Simulation summary

We ran HSE06 ΔSCF on r2SCAN+rVV10 geometries on a Cl atom (bonded to Zn of the surface) of reacted SiMe3Cl (split into C3H9Si (on O) and Cl (on Zn)) on hydroxylated wurtzite ZnO(0001), with 5.6 bridging OH per nm² (coverage 0.92 per nm²) (remark: its lab check passed, but had no case like this; the slab has an unscreened polarization field; the slab's own field lowers the top's lines by roughly 0.2 eV against the substrate's; other products may be lower) and found that its core-level Cl 2p3/2 binding energy (from the vacuum level of the adsorbate-free surface, calibrated to one measured line) is 201.52 eV. When a Cl atom (in Cl3MoO; bonded to Mo, and to Al of the surface; one of 3 alike) of the adsorbed product of the step MoOCl4 → MoOCl3* + Cl* on bare Al(111) (coverage 0.91 per nm²) is calculated with PBEsol ΔSCF on r2SCAN+rVV10 geometries (remark: its lab check passed, but had no case like this; the product may have lower forms), the core-level Cl 2p3/2 binding energy (from the Fermi level, calibrated to one measured line) is 198.98 eV. When a Cl atom (bonded to Al; accepting an H bond from N; one of 3 alike) of intact adsorbed AlCl3 on AlN(0001) with 0.75 ML NH2 and 0.25 ML NH3 together capping every top Al atom (adsorbate coverage of 1.00 per nm²) is calculated with PBEsol ΔSCF on r2SCAN+rVV10 geometries (remark: its lab check passed, but had no case like this; the slab has an unscreened polarization field; the slab's own field lowers the top's lines by roughly 0.55 eV against the substrate's), the core-level Cl 2p3/2 binding energy (from the vacuum level of the adsorbate-free surface, calibrated to one measured line) is 201.48 eV. We ran HSE06 ΔSCF on r2SCAN+rVV10 geometries on a Cl atom (bonded to Si, and to Zn of the surface) of intact adsorbed Si2Cl6 on amorphous InGaZnO4 bearing 6.9 OH groups per square nanometer (adsorbate coverage of 0.86 per nm²) (remark: its lab check passed, but had no case like this; one small patch, and a learned potential made the glass; the surface is metastable, as it has a lower form; at best metastable, as a reacted form is lower; a bond of the surface opens) and found that its core-level Cl 2p3/2 binding energy (from the vacuum level of the adsorbate-free surface, calibrated to one measured line) is 203.74 eV.